At the r2SCAN meta-GGA level, La₆TeO₁₂ [R3̄] shows a n(La 5d) per atom summed over filled states of 1.1, a VBM-referenced center of mass of the occupied La 5d partial DOS of -1.78 eV, a n(La 4f) per atom summed over filled states of 0.2, a VBM-referenced center of mass of the occupied La 4f partial DOS of -0.85 eV, a n(Te 5s) per atom summed over filled states of 0.8 and a VBM-referenced center of mass of the occupied Te 5s partial DOS of -8.68 eV. At the r2SCAN+rVV10 level, SnSr₅Te₆ [C2/m] shows a n(Sn 5s) per atom summed over filled states of 1.9, a VBM-referenced center of mass of the occupied Sn 5s partial DOS of -5.20 eV, a n(Sn 5p) per atom summed over filled states of 1.8, a n(Te 5s) per atom summed over filled states of 1.8, a VBM-referenced center of mass of the occupied Te 5s partial DOS of -9.94 eV and a n(Te 5p) per atom summed over filled states of 5.2.